{"compound": "As in place of Si at the interface of CoSi2(001) on Si(001), with half a plane of Co", "system": "1.69×10¹⁴ per cm²", "method": "r²SCAN", "remark": "a nearly equal site gives another shift; an idealized interface; this method failed its lab check", "electron barrier [eV]": 0.35, "hole barrier [eV]": 0.43}
{"compound": "Cu(111) on TeO2(101) (paratellurite structure)", "method": "r²SCAN+rVV10 with HSE06 band edges", "electron barrier [eV]": 1.52}
{"compound": "a-Al0.8Ti0.2O1.6/MoSe2 monolayer gate stack", "method": "r²SCAN with hybrid band edges", "remark": "a learned potential made the glass; this method failed its lab check", "electron barrier [eV]": 1.258, "hole barrier [eV]": 3.256}
{"compound": "TiSi2/AlGaAs2(110)", "method": "r²SCAN with HSE06 band edges", "remark": "this method failed a lab check: a barrier's change between two contacts on one III–V crystal; this method failed a lab check: a barrier's change between two nitrides or other such compounds on Si or Ge", "electron barrier [eV]": 0.84, "hole barrier [eV]": 0.90}
{"compound": "Ti3Pt/AlGaSb2(110)", "method": "r²SCAN with HSE06 band edges", "remark": "this method failed its lab check", "electron barrier [eV]": 0.43, "hole barrier [eV]": 0.42}
{"compound": "orthorhombic Y3Ge5(001)/cubic BAs(110) interface", "method": "r²SCAN+rVV10 with HSE06 band edges", "remark": "this method failed a lab check: a barrier's change between two metals on one substrate", "electron barrier [eV]": 1.39, "hole barrier [eV]": 0.36}
{"compound": "a-Nb0.9Nd0.1O2.4/4H-SiC gate stack", "method": "r²SCAN with hybrid band edges", "remark": "a learned potential made the glass; this method failed a lab check: barrier for electrons; 4f levels left out", "electron barrier [eV]": -0.164}
{"compound": "TiSi2/Si(111), with H segregated at the interface", "method": "r²SCAN with HSE06 band edges", "remark": "this method failed its lab check", "electron barrier [eV]": 0.46, "hole barrier [eV]": 0.66}
{"compound": "hexagonal Ti2GaC(10-10)/rhombohedral GeTe(11-20) interface", "method": "r²SCAN+rVV10 with HSE06 band edges", "remark": "this method failed a lab check: a barrier's change between two metals on one substrate", "electron barrier [eV]": 0.66}
{"compound": "tetragonal Ta2Se(001)/cubic AlSb(110) interface", "method": "r²SCAN+rVV10 with HSE06 band edges", "remark": "this method failed a lab check: a barrier's change between two metals on one substrate", "electron barrier [eV]": 0.62, "hole barrier [eV]": 0.93}
{"compound": "NiGa/Cd2SeTe(001)", "method": "r²SCAN with HSE06 band edges", "remark": "this method failed a lab check: a barrier's change between two contacts on one III–V crystal; this method failed a lab check: a barrier's change between two nitrides or other such compounds on Si or Ge", "electron barrier [eV]": 0.35, "hole barrier [eV]": 0.75}
{"compound": "TaPt3 on InP(110)", "method": "r²SCAN with HSE06 band edges", "remark": "this method failed its lab check", "electron barrier [eV]": 0.34, "hole barrier [eV]": 1.00}
{"compound": "Zr2Cu/β-Ga2O3(010)", "method": "r²SCAN with HSE06 band edges", "remark": "this method failed its lab check", "electron barrier [eV]": 0.01, "hole barrier [eV]": 4.17}
{"compound": "PdSn3/6H-SiC(0001)", "method": "r²SCAN with HSE06 band edges", "remark": "this method failed its lab check", "electron barrier [eV]": 1.34, "hole barrier [eV]": 1.57}
{"compound": "YGa on ZnO(000-1)", "method": "r²SCAN with HSE06 band edges", "remark": "this method failed its lab check", "electron barrier [eV]": -0.75, "hole barrier [eV]": 3.25}
{"compound": "cubic ScS(100)/tetragonal SrO2(001) interface", "method": "r²SCAN+rVV10 with HSE06 band edges", "remark": "this method failed a lab check: a barrier's change between two metals on one substrate", "electron barrier [eV]": 1.13, "hole barrier [eV]": 3.58}
{"compound": "Cu3Au(111)/MgWO4(010) stack", "method": "r²SCAN+rVV10 with HSE06 band edges", "electron barrier [eV]": 1.06}
{"compound": "orthorhombic Cu3Al(001)/tetragonal ZnSiAs2(110) interface", "method": "r²SCAN+rVV10 with HSE06 band edges", "remark": "this method failed a lab check: a barrier's change between two metals on one substrate", "electron barrier [eV]": 0.97, "hole barrier [eV]": 0.73}
{"compound": "GaTe monolayer/NiAl(110)", "method": "r²SCAN+rVV10 with HSE06 band edges", "remark": "this method failed a lab check: a barrier's change between two contacts, against spectra", "electron barrier [eV]": 0.473, "hole barrier [eV]": 1.65}
{"compound": "SnSe monolayer/Zn(0001)", "method": "r²SCAN+rVV10 with HSE06 band edges", "remark": "this method failed a lab check: a barrier's change between two contacts, against spectra", "electron barrier [eV]": 0.696, "hole barrier [eV]": 0.849}
{"compound": "Er3Si5/InAs(100)", "method": "r²SCAN with HSE06 band edges", "remark": "this method failed a lab check: a barrier's change between two contacts on one III–V crystal; this method failed a lab check: a barrier's change between two nitrides or other such compounds on Si or Ge; 4f levels left out", "electron barrier [eV]": -0.53, "hole barrier [eV]": 0.78}
{"compound": "TiH2/β-Ga2O3(010)", "method": "r²SCAN with HSE06 band edges", "remark": "this method failed its lab check", "electron barrier [eV]": 0.14, "hole barrier [eV]": 4.04}
{"compound": "hexagonal V2AlC(0001)/tetragonal XeIF7(112) interface", "method": "r²SCAN+rVV10 with HSE06 band edges", "remark": "this method failed a lab check: a barrier's change between two metals on one substrate", "electron barrier [eV]": 1.85, "hole barrier [eV]": 2.85}
{"compound": "a-Si0.7Ti0.3O1.22N0.52/GaN gate stack", "method": "r²SCAN with hybrid band edges", "remark": "a learned potential made the glass; this method failed a lab check: barrier for electrons", "electron barrier [eV]": 1.827}